Calculated properties

Ta3Ga2B2 (#71)
functional: r2SCAN+SOC
remark: doubtful: the cell and its end members may not have kept one structure
energy of mixing ΔE_mix (reference states: Ta3B4 and Ta3Ga4, both in space group Immm): 204.0 meV per atom